Simulation summary

bare C54-TiSi2(001), reaction C2H5O* → C2H4O + H* at a full inhibitor layer of ethanol (bound by EtOH → C2H5O* + H*; 5.1 per nm²), 1.57 nm² cell
functional: transition-state theory on r2SCAN+rVV10
remark: this method missed its lab check on layers' densities and losses; a lower path may exist; the slab has a lower form; with estimated vibrations
decadic logarithm of the prefactor k<sub>0</sub> (in s⁻¹) for the forward step at 250 °C: 12.1
log10(k<sub>f</sub>/s⁻¹) at 250 °C: -2.9